Relaxed structures from a DFT study of the gas-phase oxidative addition Rh(Me-amd)(CO) + SiH2Cl2 → RhH(Me-amd)(SiHCl2)(CO); Me-amd: N,N'-dimethylacetamidinate

They can include metastable forms and fragments. Learned potentials proposed many of the starting structures.

A free molecule (5 C, 2 Cl, 11 H, 2 N, 1 O, 1 Rh and 1 Si atoms, singlet), relaxed in ωB97X-D3(BJ):
23
pbc="F F F"
Rh 1.015 0.563 -1.046
C 1.563 0.282 2.173
H 1.708 -0.507 2.931
H 0.765 0.96 2.526
H 2.497 0.859 2.12
N 1.286 -0.281 0.867
C 0.192 -1.002 0.639
C -0.76 -1.471 1.7
H -0.258 -1.592 2.668
H -1.231 -2.42 1.416
H -1.556 -0.716 1.813
N -0.014 -1.173 -0.671
C -1.243 -1.739 -1.186
H -1.187 -1.768 -2.282
H -2.14 -1.156 -0.906
H -1.383 -2.775 -0.834
C 2.064 2.122 -1.054
O 2.699 3.066 -1.043
Cl -1.87 1.986 -0.075
Si -0.769 1.643 -1.806
H -1.707 0.916 -2.681
Cl -0.477 3.487 -2.662
H 0.806 0.716 -2.609

The reactants' complex (5 C, 2 Cl, 11 H, 2 N, 1 O, 1 Rh and 1 Si atoms, singlet), relaxed in ωB97X-D3(BJ):
23
pbc="F F F"
Rh 0.823 -1.058 -0.153
C -0.068 0.855 -2.54
H -0.155 0.016 -3.245
H -0.881 1.565 -2.769
H 0.896 1.363 -2.735
N -0.175 0.351 -1.191
C -0.297 1.138 -0.118
C -0.59 2.609 -0.189
H 0.302 3.15 -0.546
H -0.87 3.011 0.792
H -1.404 2.805 -0.902
N -0.076 0.439 0.982
C 0.061 1.014 2.299
H 0.95 1.664 2.395
H 0.165 0.2 3.031
H -0.828 1.6 2.586
C 1.452 -2.131 -1.528
O 1.821 -2.77 -2.403
Cl -0.672 -4.443 2.516
Si -0.33 -3.024 1.023
H -1.417 -2.065 1.271
H -0.349 -3.852 -0.193
Cl 1.64 -2.437 1.618
